crystal & space group & system & functional & result \\
\hline
Na2AuSb & Cmcm & temperature: 600, carriers: electrons, doping: 19 & DFT-r2SCAN & ratio of the best axis's peak power factor with electrons at 600 K by AMSET to the worst axis's at that doping 8.2; peak figure of merit with electrons at 600 K for an assumed lattice 0.65; electrons' deformation potential 2.0 eV; electronic permittivity, as AMSET was given it 13.9 \\
ordered Mg$_{0.25}$Cd$_{0.5}$Zn$_{0.25}$Sb & P2$_1$ & temperature: 600, carriers: electrons, doping: 19 & DFT-r2SCAN & ratio of the best axis's peak power factor with electrons at 600 K by AMSET to the worst axis's at that doping 1.6; peak figure of merit with electrons at 600 K for an assumed lattice 1.69; electrons' deformation potential 1.9 eV; electronic permittivity, as AMSET was given it 18.5; static permittivity, as AMSET was given it 26.1; polar phonon's effective energy 14 meV \\
Tl2InGaTe4 & P4/nbm & temperature: 600, carriers: electrons, doping: 19 & DFT-r2SCAN & ratio of the best axis's peak power factor with electrons at 600 K by AMSET to the worst axis's at that doping 1.6; peak figure of merit with electrons at 600 K for an assumed lattice 0.61; electrons' deformation potential 1.5 eV; electronic permittivity, as AMSET was given it 11.5 \\